Simulation summary

Compound; Symmetry; Theory; Lowest ω_opt(Γ) (< 0 if imaginary) [1/cm]
LaHfIr2; P4/mmm; SG4; 73.74
NaBiTe2; R-3m, rhombohedral; PBEsol; 72.95